metavariscite-type InPO4·2H2O: theory against experiment

Density
- calculated, r2SCAN: 3.3 g/cm³
- expt.: 3.294 g/cm³ (β, monoclinic, calculated from X-ray cell)
- expt.: 3.3 g/cm³ (β, monoclinic, calculated from X-ray cell)